Computed values

crystal; symmetry; system; method; remark; highest zone-center phonon [cm⁻¹]
Be2SSe; I-42d; at 4 GPa; DFT-PBEsol; without LO-TO splitting; 663
V6PtAl; Pm-3; -; HSE12s; without LO-TO splitting; 369
HgZn2Te3; Imm2; -; DFT-PBEsol; without LO-TO splitting; 183
Sn2Se; P63/mmc; -; DFT-r2SCAN; without LO-TO splitting; 139